oxygen vacancy in amorphous In–Ga–Zn–O (In:Ga:Zn = 2:1:1); DD-PBE0 (remark: a learned potential made the glass; not checked against measurements); inter-sample standard deviation of the +2/0 thermodynamic charge transition level, between the lowest-energy sites of each charge state: 0.16 eV